crystal	space group	system	method	remark	result
LiLa2FeO6	R-3	In substituting for Li, 1 in 4	DFT-PBEsol	not the ground state	net spin moment of the cell 10 μB; largest spin moment on one atom 1.935 μB
FeZn2 (110) surface	#63	d_slab = 10.2 Å	DFT-PBEsol	-	mean distance to the nearest neighbour 2.454 Å; distance between the film's outermost nuclei 9.488 Å; shortest distance between two atoms 2.390 Å
BaSrS2O8	#164	-	optB86b-vdW	doubtful: it includes the strain energy of another functional's geometry	formation energy -2.38 eV per atom
ScIn4N5	#8	neutral N interstitial, 30-atom supercell	DD-r2SCANH	-	calculated gap between filled and empty levels 0.881 eV; net spin moment of the cell 1 μB; largest spin moment on one atom 0.327 μB
Cs2PdH4	#139	-	DFT-PBEsol	-	volume 23.6 Å³ per atom
YPt2In	-	(010) slab, ~9 Å thick, indexed on the ordered crystal's axes	HISS	-	density of states within about 0.2 eV of the Fermi level 0.330 states/eV per atom
Heusler ScPd2Al (110) surface	#225	d_slab = 11.1 Å	DFT-HSE06	-	work function 3.94 eV
PdNiSn4 (010) surface	#14	d_slab = 7.0 Å	DFT-r2SCAN	doubtful: the cells may differ in a second way, such as a distortion that only some of them made, so their differences needn't come from the stated change	density of states within about 0.2 eV of the Fermi level 0.279 states/eV per atom
ZnTeMoO6	#18	-	HSE06+D3(BJ)	-	calculated widest gap near the Fermi level 4.156 eV; calculated gap between filled and empty levels 4.156 eV
Cu3SbS4	#31	Te substituting for Sb, 1/4 substitution	DFT-HSE06	-	substitution energy 1.79 eV
Cu2InAlTe4 (100) surface	#82	d_slab = 6.1 Å	DFT-PBEsol	-	surface energy 0.52 J/m²
Mg2SnZnO4	#6	neutral Zn-on-Mg antisite (site 1 of 2), 32-atom supercell	DFT-HSE06	-	mean outward shift of the defect site's first shell of neighbours 0.008 Å; largest shift of a host atom 0.024 Å